First-principles data

NTiZr3 (Pm-3m) was studied in HSEsol+SOC, where its calculated band gap equals 0.00 eV.